First-principles data

A silicon–oxygen divacancy in zircon (ZrSiO$_{4}$) (charge -1, spin 1/2, about C1 symmetry, nucleus: O with 2 Zr at 1.92 to 2.00 Å, 2.6 Å from the atom with the most spin) was studied in DFT-HSE06 (remark: this charge is never the stable one), where its ¹⁷O isotropic hyperfine coupling constant equals -9.25 MHz, its ¹⁷O anisotropic HFCC A$_{aniso}$ (A∥ = A$_{iso}$ + 2A_aniso) equals -3.69 MHz, its ¹⁷O nuclear quadrupole coupling e²Qq/h equals 1.71 MHz, its η equals 0.15, its spin density integrated over the atom's Voronoi cell equals 0.018 electrons and its integrated s spin density inside the atomic PAW sphere equals 0.001 electrons.

Within RPBE, a single Hf adatom at an A step (with a square microfacet) of Hf(0001) (remark: the slab's magnetism may be an artefact) is found to have a relative energy of the lower-edge step site (terrace = 0) of -0.994 eV.

Within ωB97M-V//ωB97X-D3(BJ), the gas-phase dissociation Te(OH)(OtBu) → Te(OtBu) + OH (remark: not checked against measurements) is found to have a bond dissociation energy (BDE) at 0 K of 2.83 eV.

Within r2SCAN+rVV10//rev-vdW-DF2, the reaction 2 AlH3(N(CH3)3)(g) + 2 WOCl4(g) → W(s) + WO2Cl2(g) + 2 AlCl3(g) + 2 N(CH3)3(g) + 3 H2(g) (remark: this method missed its lab check, putting depositions too far uphill) is found to have an E$_{elec}$(products) − E$_{elec}$(reactants) of -4.32 eV, a Gibbs free energy of reaction at 200 °C and 1 bar partial pressure of each gas of -6.99 eV, a Gibbs free energy of reaction at 300 °C and 1 bar partial pressure of each gas of -7.51 eV and a Gibbs free energy of reaction at 400 °C and 1 bar partial pressure of each gas of -8.03 eV.

A cobalt-for-silicon substitution in ruthenium monosilicide in #221 was studied in PBEsol on r2SCAN geometries (remark: not checked against measurements; a structure wasn't relaxed in its final electronic state; may not be converged with the cell's size), where its heat of solution of cobalt (references: bulk Co and bulk Si) equals 1.47 eV.

Within r2SCAN+rVV10//rev-vdW-DF2, bond scission in adsorbed HfNI yielding HfI* + N* on the Hf/N termination of HfN(100) (remark: the same calculation in rev-vdW-DF2 missed its lab check) is found to have a forward barrier E$_{a}$,fwd, referenced to the adsorbed reactant of 3.62 eV.

Within rev-vdW-DF2, an ordered monolayer of the phosphonic acid C8H19O3P (R-PO(OH)2 → RPO3H* + ½ H2, R = octyl) on bare (0001)-oriented rhenium surface (5.08 molecules/nm², 1 per cell) (remark: this kind of calculation missed its lab check; such changes were mostly too negative) is found to have a change in work function after coating (Δφ) of -2.76 eV.

Within optB88-vdW//rev-vdW-DF2, Rh(CH2CHCH2)3 adsorbed on Rh(111) precovered with 10.2 O per nm² (1.57 nm² cell) (remark: the same calculation in rev-vdW-DF2 missed its lab check on clean surfaces; an adsorbed state may be short-lived; it may split as it lands; it binds differently on the clean surface) is found to have a change in adsorbate binding energy from the clean surface (positive = weakened, negative = strengthened) of 0.20 eV.

A defect pair of a fluorine interstitial and a silicon-on-carbon antisite in 4H-silicon carbide (at the h site of C, total magnetic moment 1 μ_B for q = 0 and 0 μ_B for q = -1) was studied in HISS (remark: one charge is never the lowest (negative U); such values missed their lab check), where its emission FWHM at 0 K for electron capture in charge state 0 equals 0.48 eV and its 0 K emission peak width (FWHM) for capture of a VBM hole by the -1 charge state equals 0.41 eV.

Within HSE06 on r2SCAN geometries, an O atom (bonded to 3 Ga; 2.92 Å from the defect) at interstitial H (charge +1; as a hydroxyl; nearest metals Ga at 2.4 Å, Ga at 2.6 Å, In at 2.7 Å, Ga at 2.8 Å and Ga at 3.0 Å) in amorphous oxide with a metal composition of In:Ga:Zn = 2:3:1 (remark: such values missed their lab check; a learned potential made the glass; the sign means little, as η is near 1) is found to have an electric quadrupole coupling constant C_Q of the O-17 nucleus of 3.59 MHz.

A selenium-for-oxygen substitution in bixbyite indium oxide in #206 (net magnetization 0 μB (q = +6), 1 μB (q = +5)) was studied in HISS (remark: it has rearranged away from the named sites; one charge is never the lowest (negative U); an unsure charge correction; this method missed its lab check), where its trap level E$_{t}$ − E$_{v}$ (5+/6+) equals 1.61 eV and its trap depth E$_{c}$ − E$_{t}$ (5+/6+) equals 1.93 eV.

Within r2SCAN+rVV10, the reaction Te (adatom) + Si (top layer) → Te (top layer) + Si (adatom) (an adatom's exchange into the top layer) on clean Si0.75Ge0.25(001)-2×1, strained to the lattice of Si (−1.0%) (2.36 nm² cell) (remark: a bare dimer is flat rather than buckled in some state; one random arrangement of the alloy) is found to have a ZPVE correction to the energy barrier, referenced to an intermediate of -0.04 eV and a ZPE(final state) − ZPE(initial state) of -0.03 eV.